First-principles data

At the r2SCAN level, a Ga atom (bonded to 5 O at 1.88 to 2.01 Å) in amorphous Ga-Zn oxide (Ga:Zn = 2:1) (defect-free, quenched sample 4) (remark: such values missed their lab check; a learned potential made the glass) shows a nuclear quadrupole coupling constant C_Q of ⁷¹Ga of 15.0 MHz and an asymmetry ηQ of the quadrupole coupling tensor of 0.76.
According to HSE06 on r2SCAN geometries, a Ga atom (bonded to 4 O; 3.04 Å from the defect) at an O vacancy holding one H (charge -1; as H on metal; the missing O was bonded to 4 Zn; nearest metals Zn at 1.6 Å, Zn at 1.8 Å, Zn at 1.8 Å, Zn at 2.5 Å and Zn at 3.4 Å) in amorphous Ga-Zn oxide (Ga:Zn = 1:5) (remark: such values missed their lab check; a learned potential made the glass; metals trap two of the electrons, and in HSE06 such forms are almost never as stable as charge +1) has a nuclear quadrupole coupling constant C_Q of ⁷¹Ga of 18.7 MHz.
According to r2SCAN, a Ga atom (bonded to 4 O; 2.35 Å from the defect) at an O vacancy (charge 0; the missing O was bonded to 3 Ga; nearest metals Ga at 1.4 Å, Ga at 1.9 Å, Ga at 2.3 Å, In at 3.4 Å and Ga at 3.7 Å) in amorphous In-Ga oxide (In:Ga = 1:1) (remark: such values missed their lab check; a learned potential made the glass) has a nuclear quadrupole coupling constant C_Q of ⁷¹Ga of 18.4 MHz and an asymmetry ηQ of the quadrupole coupling tensor of 0.62.
According to LAK on r2SCAN geometries, a Ga atom (bonded to 6 O; 3.80 Å from the defect) at an O vacancy with one H 2.4 Å away (charge -1; as H on metal; the missing O was bonded to 1 In, 1 Ga and 2 Zn; the metals nearest to the vacant site are Zn at 1.5 Å, Zn at 1.6 Å, In at 2.0 Å, Ga at 3.0 Å and Ga at 3.6 Å) in amorphous In-Ga-Zn oxide (In:Ga:Zn = 1:1:2) (remark: such values missed their lab check; a learned potential made the glass; it may ionize in a larger cell; metals trap two of the electrons, and in HSE06 such forms are almost never as stable as charge +1; includes a lasting rearrangement of the glass) has a nuclear quadrupole coupling constant C_Q of ⁷¹Ga of 14.9 MHz.
According to r2SCAN, a Ga atom (with a share of the trapped electrons; neighbours O at 1.84, 1.89 and 1.93 Å; nearest metal Ga at 2.39 Å; 2.46 Å from the defect) at an O vacancy holding one H (charge -1; as H on metal; the missing O was bonded to 3 Ga; nearest metals Ga at 1.9 Å, Ga at 2.0 Å, Ga at 2.5 Å, Ga at 2.9 Å and Zn at 3.0 Å) in a-GaZnO (Ga:Zn = 5:1) (remark: such values missed their lab check; a learned potential made the glass; metals trap two of the electrons; includes a lasting rearrangement of the glass) has a nuclear quadrupole coupling constant C_Q of ⁷¹Ga of 18.7 MHz and an asymmetry ηQ of the quadrupole coupling tensor of 0.59.
At the LAK on r2SCAN geometries level, a Ga atom (bonded to 4 O; 2.71 Å from the defect) at interstitial H (charge -1; as H on metal; nearest metals In at 1.9 Å, In at 2.5 Å, In at 2.5 Å, Zn at 2.5 Å and Ga at 2.7 Å) in amorphous In-Ga-Zn-O (In:Ga:Zn = 2:1:3) (remark: such values missed their lab check; a learned potential made the glass; usually not the lowest form at this charge) shows a nuclear quadrupole coupling constant C_Q of ⁷¹Ga of 17.1 MHz.
According to LAK on r2SCAN geometries, a Ga atom (bonded to 5 O; to 4 O without the defect; 3.43 Å from the defect) at interstitial H (charge -1; as a hydroxyl; nearest metals Zn at 2.4 Å, Zn at 2.5 Å, Ga at 2.6 Å, Zn at 2.7 Å and Ga at 2.9 Å) in a-GaZnO (Ga:Zn = 1:1) (remark: such values missed their lab check; a learned potential made the glass; metals trap two of the electrons; the sign means little, as η is near 1) has a nuclear quadrupole coupling constant C_Q of ⁷¹Ga of 8.7 MHz.
At the HSE06 on r2SCAN geometries level, a Ga atom (bonded to 5 O; 3.51 Å from the defect) at interstitial H (charge +1; as a hydroxyl; nearest metals Ga at 2.4 Å, Ga at 2.5 Å, Ga at 2.5 Å, Ga at 2.6 Å and Ga at 3.0 Å) in amorphous Ga2O3 (remark: such values missed their lab check; a learned potential made the glass) shows a nuclear quadrupole coupling constant C_Q of ⁷¹Ga of -22.9 MHz.
At the r2SCAN level, a Ga atom (bonded to 5 O at 1.85 to 2.17 Å) in amorphous In-Ga oxide (In:Ga = 3:1) (defect-free, quenched sample 8) (remark: such values missed their lab check; a learned potential made the glass; the sign means little, as η is near 1) shows a nuclear quadrupole coupling constant C_Q of ⁷¹Ga of 14.1 MHz and an asymmetry ηQ of the quadrupole coupling tensor of 0.98.
At the LAK on r2SCAN geometries level, a Ga atom (bonded to 6 O; 3.80 Å from the defect) at interstitial H (charge -1; as a hydroxyl; nearest metals Ga at 2.3 Å, Ga at 2.5 Å, Ga at 2.5 Å, Ga at 2.6 Å and In at 3.0 Å) in a-InGaO (In:Ga = 1:2) (remark: such values missed their lab check; a learned potential made the glass; metals trap two of the electrons, and in HSE06 such forms are almost never as stable as charge +1; includes a lasting rearrangement of the glass) shows a nuclear quadrupole coupling constant C_Q of ⁷¹Ga of -11.0 MHz.
At the r2SCAN level, a Ga atom (bonded to 5 O; 3.15 Å from the defect) at interstitial H (charge +1; as a hydroxyl; nearest metals Ga at 2.4 Å, In at 2.6 Å, Ga at 2.7 Å, Ga at 3.1 Å and Ga at 3.2 Å) in amorphous In-Ga-Zn-O (In:Ga:Zn = 3:2:1) (remark: such values missed their lab check; a learned potential made the glass; includes a lasting rearrangement of the glass; the sign means little, as η is near 1) shows a nuclear quadrupole coupling constant C_Q of ⁷¹Ga of -4.9 MHz and an asymmetry ηQ of the quadrupole coupling tensor of 0.97.
According to HSE06 on r2SCAN geometries, a Ga atom (bonded to 4 O; to 5 O without the defect; 3.90 Å from the defect) at an O vacancy (charge 0; the missing O was bonded to 1 In and 3 Ga; nearest metals Ga at 1.4 Å, In at 2.0 Å, Ga at 2.3 Å, Ga at 2.6 Å and Ga at 3.5 Å) in amorphous In-Ga-Zn-O (In:Ga:Zn = 1:2:1) (remark: such values missed their lab check; a learned potential made the glass) has a nuclear quadrupole coupling constant C_Q of ⁷¹Ga of 16.8 MHz.
At the LAK on r2SCAN geometries level, a Ga atom (bonded to 5 O; 3.52 Å from the defect) at an O vacancy (charge 0; the missing O was bonded to 1 In, 2 Ga and 1 Zn; nearest metals Ga at 1.5 Å, Zn at 1.8 Å, In at 2.3 Å, Ga at 2.8 Å and Zn at 3.1 Å) in amorphous In-Ga-Zn-O (In:Ga:Zn = 1:4:1) (remark: such values missed their lab check; a learned potential made the glass) shows a nuclear quadrupole coupling constant C_Q of ⁷¹Ga of 12.0 MHz.
According to LAK on r2SCAN geometries, a Ga atom (neighbours O at 1.80, 1.83 and 1.90 Å; H at 1.69 Å; nearest metal Zn at 2.87 Å; 1.6 Å from the defect) at an O vacancy holding one H (charge +1; as H on metal; the missing O was bonded to 2 In, 1 Ga and 1 Zn; nearest metals Ga at 1.6 Å, Zn at 2.1 Å, In at 2.4 Å, In at 2.5 Å and Ga at 3.2 Å) in amorphous In-Ga-Zn-O (In:Ga:Zn = 4:1:1) (remark: such values missed their lab check; a learned potential made the glass) has a nuclear quadrupole coupling constant C_Q of ⁷¹Ga of 23.1 MHz and an asymmetry ηQ of the quadrupole coupling tensor of 0.75.
According to HSE06 on r2SCAN geometries, a Ga atom (bonded to 5 O; 3.88 Å from the defect) at an O vacancy holding one H (charge +1; as H on metal; the missing O was bonded to 2 In and 2 Ga; nearest metals Ga at 1.9 Å, Ga at 2.2 Å, In at 2.4 Å, In at 2.4 Å and Zn at 3.5 Å) in amorphous In-Ga-Zn-O (In:Ga:Zn = 2:3:1) (remark: such values missed their lab check; a learned potential made the glass) has a nuclear quadrupole coupling constant C_Q of ⁷¹Ga of 20.4 MHz.
At the HSE06 on r2SCAN geometries level, a Ga atom (bonded to 5 O; 2.95 Å from the defect) at interstitial H (charge +1; as a hydroxyl; nearest metals Zn at 2.5 Å, In at 2.5 Å, In at 2.8 Å, In at 2.9 Å and Ga at 2.9 Å) in amorphous In-Ga-Zn-O (In:Ga:Zn = 3:1:2) (remark: such values missed their lab check; a learned potential made the glass) shows a nuclear quadrupole coupling constant C_Q of ⁷¹Ga of -8.5 MHz.
According to r2SCAN, a Ga atom (with a share of the trapped electrons; neighbours O at 1.84, 1.95 and 2.05 Å; nearest metal Zn at 2.45 Å; 1.38 Å from the defect) at an O vacancy (charge 0; the missing O was bonded to 1 Ga and 3 Zn; nearest metals Zn at 1.2 Å, Ga at 1.4 Å, Zn at 3.0 Å, Zn at 3.2 Å and Ga at 3.2 Å) in amorphous In-Ga-Zn-O (In:Ga:Zn = 1:3:2) (remark: such values missed their lab check; a learned potential made the glass; includes a lasting rearrangement of the glass) has a nuclear quadrupole coupling constant C_Q of ⁷¹Ga of -30.0 MHz and an asymmetry ηQ of the quadrupole coupling tensor of 0.46.
According to r2SCAN, a Ga atom (bonded to 5 O at 1.88 to 1.95 Å) in amorphous In-Ga oxide (In:Ga = 1:5) (defect-free, quenched sample 4) (remark: such values missed their lab check; a learned potential made the glass) has a nuclear quadrupole coupling constant C_Q of ⁷¹Ga of -7.9 MHz and an asymmetry ηQ of the quadrupole coupling tensor of 0.83.
At the LAK on r2SCAN geometries level, a Ga atom (bonded to 4 O; 3.59 Å from the defect) at an O vacancy (charge +2; the missing O was bonded to 1 In, 1 Ga and 2 Zn; nearest metals Zn at 2.2 Å, Zn at 2.4 Å, Ga at 2.5 Å, In at 2.6 Å and Ga at 3.5 Å) in InGaZnO4 (amorphous) (remark: such values missed their lab check; a learned potential made the glass) shows a nuclear quadrupole coupling constant C_Q of ⁷¹Ga of 16.6 MHz.
According to HSE06 on r2SCAN geometries, a Ga atom (bonded to 4 O; 3.09 Å from the defect) at interstitial H (charge -1; as a hydroxyl; nearest metals In at 2.6 Å, In at 2.6 Å, In at 2.6 Å, Ga at 2.7 Å and Zn at 2.9 Å) in amorphous In-Ga-Zn-O (In:Ga:Zn = 5:1:6) (remark: such values missed their lab check; a learned potential made the glass; it may ionize in a larger cell; metals trap two of the electrons, and in HSE06 such forms are almost never as stable as charge +1; includes a lasting rearrangement of the glass; the sign means little, as η is near 1) has a nuclear quadrupole coupling constant C_Q of ⁷¹Ga of 23.4 MHz.
According to HSE06 on r2SCAN geometries, a Ga atom (bonded to 4 O; 3.45 Å from the defect) at an O vacancy holding one H (charge +1; as H on metal; the missing O was bonded to 2 In and 2 Ga; nearest metals Ga at 1.8 Å, Ga at 2.6 Å, In at 2.7 Å, Ga at 3.5 Å and Ga at 3.5 Å) in a-InGaO (In:Ga = 2:1) (remark: such values missed their lab check; a learned potential made the glass; includes a lasting rearrangement of the glass) has a nuclear quadrupole coupling constant C_Q of ⁷¹Ga of 15.2 MHz.
According to r2SCAN, a Ga atom (bonded to 4 O; 3.57 Å from the defect) at interstitial H (charge -1; as a hydroxyl; nearest metals Zn at 2.3 Å, Zn at 2.4 Å, Zn at 2.4 Å, Zn at 2.7 Å and Ga at 2.9 Å) in a-GaZnO (Ga:Zn = 1:2) (remark: such values missed their lab check; a learned potential made the glass; it may ionize in a larger cell; metals trap two of the electrons, and in HSE06 such forms are almost never as stable as charge +1; includes a lasting rearrangement of the glass) has a nuclear quadrupole coupling constant C_Q of ⁷¹Ga of 8.4 MHz and an asymmetry ηQ of the quadrupole coupling tensor of 0.72.
At the HSE06 on r2SCAN geometries level, a Ga atom (bonded to 4 O; 2.94 Å from the defect) at interstitial H (charge -1; as H on metal; nearest metals In at 1.8 Å, In at 1.9 Å, Zn at 2.8 Å, Ga at 2.9 Å and Zn at 3.2 Å) in amorphous In-Ga-Zn-O (In:Ga:Zn = 5:1:3) (remark: such values missed their lab check; a learned potential made the glass; usually not the lowest form at this charge) shows a nuclear quadrupole coupling constant C_Q of ⁷¹Ga of -11.0 MHz.
According to LAK on r2SCAN geometries, a Ga atom (bonded to 5 O; to 4 O without the defect; 3.81 Å from the defect) at an O vacancy with one H 2.9 Å away (charge -1; as H on metal; the missing O was bonded to 1 Ga and 3 Zn; the metals nearest to the vacant site are Zn at 1.7 Å, Ga at 1.7 Å, Zn at 1.7 Å, Zn at 2.6 Å and Zn at 2.9 Å) in amorphous In-Ga-Zn-O (In:Ga:Zn = 1:3:6) (remark: such values missed their lab check; a learned potential made the glass; metals trap two of the electrons, and in HSE06 such forms are almost never as stable as charge +1) has a nuclear quadrupole coupling constant C_Q of ⁷¹Ga of 15.5 MHz.
At the LAK on r2SCAN geometries level, a Ga atom (bonded to 5 O; to 4 O without the defect; 3.60 Å from the defect) at an O vacancy with one H 2.8 Å away (charge -1; as H on metal; the missing O was bonded to 3 In; the metals nearest to the vacant site are In at 1.6 Å, In at 1.8 Å, In at 2.3 Å, In at 3.2 Å and Ga at 3.6 Å) in amorphous In-Ga-Zn-O (In:Ga:Zn = 3:1:1) (remark: such values missed their lab check; a learned potential made the glass; it may ionize in a larger cell; metals trap two of the electrons, and in HSE06 such forms are almost never as stable as charge +1) shows a nuclear quadrupole coupling constant C_Q of ⁷¹Ga of -8.3 MHz.